Computed values

- diamond cubic elemental silicon (Fd-3m, No. 227), boron-sulfur pair (B<sub>Si</sub>–S<sub>Si</sub>), charge 0, spin 1/2, about C3v symmetry, nucleus: Si with 4 Si at 2.35 to 2.36 Å, 3.41 Å from the atom with the most spin, mean of 3 alike: PBEsol on HSE06 geometries (remark: probably depends on the cell's size; the isotropic part lacks core polarization) isotropic ²⁹Si hyperfine coupling a -23.0 MHz, axial ²⁹Si hyperfine coupling b (A∥ = a + 2b) -1.36 MHz
- 4H-carborundum (P6<sub>3</sub>mc, No. 186), aluminum-vacancy pair (Al<sub>Si</sub>–V<sub>C</sub>), 4H polytype, charge 0, spin 1/2, on the hexagonal site of C and the quasi-cubic site of Si, about Cs symmetry, nucleus: Si with 4 C at 1.88 Å, 3.01 Å from the atom with the most spin: PBEsol on HSE06 geometries (remark: the isotropic part lacks core polarization) isotropic ²⁹Si hyperfine coupling a -25.3 MHz, axial ²⁹Si hyperfine coupling b (A∥ = a + 2b) -2.38 MHz
- beta-trisilicon tetranitride, titanium-vacancy pair (Ti<sub>Si</sub>–V<sub>N</sub>), charge -2, spin 1/2, on the N site with 3 Si at a mean 1.74 Å, about Cs symmetry, nucleus: Si with 4 N at 1.67 to 1.76 Å, 3.2 Å from the atom with the most spin, mean of 2 alike: HSE06 (remark: the isotropic part lacks core polarization) isotropic ²⁹Si hyperfine coupling a -7.39 MHz, axial ²⁹Si hyperfine coupling b (A∥ = a + 2b) -0.55 MHz
- alpha-quartz SiO2 (P3221), interstitial Cu, charge +2, spin 1/2, about C1 symmetry, nucleus: Si with 4 O at 1.57 to 1.69 Å, 2.76 Å from the atom with the most spin, the lower in isotropic coupling's size of 2 such: DD-PBE0 on HSE06 geometries (remark: the isotropic part lacks core polarization) isotropic ²⁹Si hyperfine coupling a 2.79 MHz, axial ²⁹Si hyperfine coupling b (A∥ = a + 2b) -0.57 MHz
- Si2N2O (Cmc21), O on N's site, charge -2, spin 1/2, about C1 symmetry, nucleus: Si with 1 O at 1.71 Å and 2 N at 1.78 to 1.82 Å, 2.58 Å from the atom with the most spin: r2SCAN on HSE06 geometries (remark: this charge is never the stable one; the isotropic part lacks core polarization) isotropic ²⁹Si hyperfine coupling a 115 MHz, axial ²⁹Si hyperfine coupling b (A∥ = a + 2b) -17.1 MHz